First-principles data

According to r2SCAN+rVV10 shifted to the HSE06 gap, CdInBr3 (space group Pnma) has a refractive index at long wavelengths of 2.23, an electronic permittivity of 4.96, a refractive index at 589 nm of 2.36, a birefringence at long wavelengths of 0.007, a birefringence at 589 nm of 0.027 and a Abbe number of 12.